Calculated properties

r²SCAN predicts that HgMn(SCN)4 (space group I-4, no. 82) has a principal component of the electric field gradient at the carbon site of -3.62 ×10²¹ V/m².
r2SCAN+rVV10 predicts that Li2AgOsCl8 (space group P-1) has a principal component of the electric field gradient at the silver site of -5.87 ×10²¹ V/m² and an EFG asymmetry parameter η at the Ag site of 0.52.
r2SCAN+rVV10 gives Ba8NiPd2 (space group C2/m) a principal component of the electric field gradient at the nickel site of -2.73 ×10²¹ V/m², an EFG asymmetry parameter η at the Ni site of 0.46, an absolute value of the nuclear quadrupole coupling constant of nickel of 10.7 MHz, a highest ν_NQR(Ni) of 5.53 MHz, a principal component of the electric field gradient at the palladium site of 7.31 ×10²¹ V/m² and an EFG asymmetry parameter η at the Pd site of 0.38.
r²SCAN gives Ba4InGe3 (space group Pmm2, no. 25) a principal component of the electric field gradient at the indium site of -5.55 ×10²¹ V/m², an EFG asymmetry parameter η at the In site of 0.38, an absolute value of the nuclear quadrupole coupling constant of indium of 104 MHz and a highest ν_NQR(In) of 17.1 MHz.
r²SCAN gives Fe2Pd8Au (space group C2/m) a principal component of the electric field gradient at the gold site of -3.77 ×10²¹ V/m², an EFG asymmetry parameter η at the Au site of 0.56, an absolute value of the nuclear quadrupole coupling constant of gold of 49.9 MHz and a highest ν_NQR(Au) of 26.2 MHz.
r²SCAN gives ScRuIrSi2 (space group I-4m2) a principal component of the electric field gradient at the ruthenium site of 2.93 ×10²¹ V/m².
r2SCAN+rVV10 predicts that Pu2N2F7 (space group Cmmm) has a principal component of the electric field gradient at the nitrogen site of -11.8 ×10²¹ V/m², an EFG asymmetry parameter η at the N site of 0.02, an absolute value of the nuclear quadrupole coupling constant of nitrogen of 5.84 MHz and a highest ν_NQR(N) of 4.40 MHz.
r²SCAN gives CaRhIrSn2 (space group P4/nmm, no. 129) a principal component of the electric field gradient at the iridium site of -7.75 ×10²¹ V/m², an EFG asymmetry parameter η at the Ir site of 0.00, an absolute value of the nuclear quadrupole coupling constant of iridium of 153 MHz and a highest ν_NQR(Ir) of 76.4 MHz.
r²SCAN gives Sc3Pt2CuIn3 (space group P-62m, no. 189) a principal component of the electric field gradient at the platinum site of 34.5 ×10²¹ V/m² and an EFG asymmetry parameter η at the Pt site of 0.00.
r²SCAN predicts that YAuAl4 (space group Cmcm, no. 63) has a principal component of the electric field gradient at the gold site of 7.18 ×10²¹ V/m², an EFG asymmetry parameter η at the Au site of 0.17, an absolute value of the nuclear quadrupole coupling constant of gold of 95.0 MHz and a highest ν_NQR(Au) of 47.7 MHz.
r2SCAN+rVV10 predicts that K2HgHCl5 (space group Cmc21, no. 36) has a principal component of the electric field gradient at the mercury site of -34.7 ×10²¹ V/m², an EFG asymmetry parameter η at the Hg site of 0.20, an absolute value of the nuclear quadrupole coupling constant of mercury of 325 MHz and a highest ν_NQR(Hg) of 164 MHz.
r²SCAN gives Ba2Pt2Au (space group C2/c) a principal component of the electric field gradient at the gold site of -31.2 ×10²¹ V/m², an EFG asymmetry parameter η at the Au site of 0.06, an absolute value of the nuclear quadrupole coupling constant of gold of 413 MHz and a highest ν_NQR(Au) of 206 MHz.